DFT results

formula	space group	theory	formation energy referenced to the P-4m2 phases of CdZnTe2 and CdZnSe2 [meV atom⁻¹]
CdZnTeSe	Pmm2	revPBE	16.66